First-principles data

low-cristobalite SiO₂(101) (single-silanol coverage: 4.9 nm⁻²), band of the bend of OH bonded to Hf and Si (one mode per cell) at the reacting site after the step O-H* + HfBr4 → O-HfBr3* + HBr, cell covering 1.6 square nanometres by DFT (PBEsol) (remark: not checked against measurements; the product may have lower forms; rough, from few k-points) → infrared intensity (per cell, summed over both in-plane directions) 130 km/mol
adsorbate-free Ru(0001), band of the skeletal bend at C bonded to two C and N (mixed with the skeletal bend at CH bonded to two C and Ru; the 3rd highest in wavenumber of 3 such; one mode per cell) at the reacting site after the step aniline → NHPh* + H* (aniline dissociates at a bond to H), cell covering 1.0 square nanometres by rev-vdW-DF2 (remark: not checked against measurements; the product may have lower forms) → infrared intensity (per cell, field normal to the surface) 0.2 km/mol
Si(001)-(2×1) surface terminated with hydrogen except at the reaction site, band of the Ge-Si stretch of SiH3 bonded to Ge (one mode per cell) at the reacting site after the step SiH3CH3(g) → SiH3* + CH3* (at neighbouring atoms of two dimers in one row (bare Ge and bare Ge)), cell covering 2.4 square nanometres by rev-vdW-DF2 (remark: not checked against measurements; the product may have lower forms) → infrared intensity (per cell, field normal to the surface) 0.0 km/mol
β-Si3N4(0001) with 6.0 NH2 and 6.0 NH per nm², band of the Si-N stretch of NH2 bonded to Mo and Si (mixed with the motion of the slab's own bonds; one mode per cell) at the reacting site after the step Mo(CO)6 → Mo(CO)5* + CO, 1.5 nm² cell by rev-vdW-DF2 (remark: not checked against measurements; the product may have lower forms) → infrared intensity (per cell, field normal to the surface) 69 km/mol
(2×1)-reconstructed Ge(100) surface with each dimer capped by one OH and one H and all OH on the same side of the row, band of the O-H stretch of OH bonded to Ge (one mode per cell) at the reacting site after the step O-H* + Hf(NEtMe)4 → O-Hf(NEtMe)3* + HNEtMe, cell covering 1.3 square nanometres by DFT (PBEsol) (remark: not checked against measurements; the product may have lower forms; rough, from few k-points) → infrared intensity (per cell, summed over both in-plane directions) 190 km/mol
saturated AlN(101̄0) with one Al–NH₂ bond per topmost Al and one N–H bond per topmost N, band of the antisymmetric N-H stretch of NH2 bonded to Al and Hf (one mode per cell) at the reacting site after the step N-H* + HfCl4 → N-HfCl3* + HCl, cell covering 0.9 square nanometres by rev-vdW-DF2 (remark: not checked against measurements; the product may have lower forms) → infrared intensity (per cell, field normal to the surface) 0.0 km/mol
hydroxylated α-Al2O3(0001), with 15.3 bridging OH per nm², band of the Mo-F stretch of F bonded to Mo (2 modes per cell) at the reacting site before the step O-MoF5* + H2O → O-MoF4(OH)* + HF (earlier: MoF6 binds at O-H and loses F as HF), 1.4 nm² cell by DFT (PBEsol) (remark: not checked against measurements) → infrared intensity (per cell, field normal to the surface) 89 km/mol
Si0.5Ge0.5(100)-(2×1), with one H on each dimer atom, band of the Si-H stretch of SiH bonded to three Ge (mixed with the Si-H stretch of SiH bonded to two Ge and Si; one mode per cell), 1.2 nm² cell by DFT (PBEsol) (remark: not checked against measurements; one random arrangement of the alloy) → infrared intensity (per cell, field normal to the surface) 0.3 km/mol
hydroxylated w-ZnO(0001) with a bridging OH density of 5.6 nm⁻², band of the bend of OH bonded to three Zn (the higher in wavenumber of 2 such; 9 modes per cell), cell covering 1.1 square nanometres by rev-vdW-DF2 (remark: not checked against measurements; the slab has an unscreened polarization field) → infrared intensity (per cell, field normal to the surface) 5.3 km/mol
hydroxylated (1̄11) face of monoclinic-phase HfO₂ with singly coordinated OH at 2.3 nm⁻² and bridging OH at 2.3 nm⁻², band of the Hf-Cl stretch of Cl bonded to Hf (mixed with the skeletal bend at Hf bonded to three Cl and three O; skeletal bend at Hf bonded to Cl and six O; one mode per cell) at the reacting site before the step O-H* + O-HfCl3* → (O)2HfCl2* + HCl (earlier: HfCl4 binds at O-H and loses Cl as HCl), cell covering 1.3 square nanometres by DFT (PBEsol) (remark: not checked against measurements; less sure, as it couples to atoms that were held) → infrared intensity (per cell, field normal to the surface) 8.0 km/mol